Computed values

Within r²SCAN, for the best-conducting or the mean polarisation, YMgPd (space group P-62m, #189) is found to have a lowest plasmon energy ħω_p (highest-conductivity or averaged polarization) of 11.77 eV.
LiSb2Te (space group P-3m1) was studied in r²SCAN, for the best-conducting or the mean polarisation, where its lowest plasmon energy ħω_p (highest-conductivity or averaged polarization) equals 4.94 eV.
Within r²SCAN, for the best-conducting or the mean polarisation, fluorite-type CoSi2 (space group Fm-3m) (remark: above a zero of ε1 at 1.92 eV that is too damped to count) is found to have a lowest plasmon energy ħω_p (highest-conductivity or averaged polarization) of 21.20 eV.
NaSc4Se5 (space group R-3m) was studied in r²SCAN+rVV10, for the best-conducting or the mean polarisation, where its lowest plasmon energy ħω_p (highest-conductivity or averaged polarization) equals 1.78 eV.
YSeS (space group P4/nmm) (wavelength: 633, thickness: 10) was studied in PBEsol, for the best-conducting or the mean polarisation, where its lowest plasmon energy ħω_p (highest-conductivity or averaged polarization) equals 2.41 eV.
PtGa (space group P213) was studied in r²SCAN, for the best-conducting or the mean polarisation, where its lowest plasmon energy ħω_p (highest-conductivity or averaged polarization) equals 18.16 eV.
LiCuSn (space group F-43m) (wavelength: 633, thickness: 10) was studied in PBEsol, for the best-conducting or the mean polarisation (remark: above a zero of ε1 at 3.06 eV that is too damped to count), where its lowest plasmon energy ħω_p (highest-conductivity or averaged polarization) equals 12.88 eV.
Within r²SCAN+rVV10, for the best-conducting or the mean polarisation, Cu2Te2I (space group Immm, #71) (wavelength: 1500, thickness: 10) is found to have a lowest plasmon energy ħω_p (highest-conductivity or averaged polarization) of 6.71 eV.